B4Co4Y (001) (No. 137), top layer 2 Co, then 2 B / r2SCAN meta-GGA / electron work function 4.68 eV
Br5C2La4 (013) (No. 71), top layer Br (out of LaBr2), then LaBr (out of La2Br), LaBr (out of LaBr2) and C / r²SCAN+rVV10 / electron work function 3.66 eV
CuPrSn2 (001) (No. 63), top layer CuPrSn2, then CuPrSn2 / r2SCAN meta-GGA / electron work function 3.97 eV
Ag2Cr3NiSe8 (0001) (No. 166), top layer Ni, then Ag / r2SCAN meta-GGA / electron work function 4.59 eV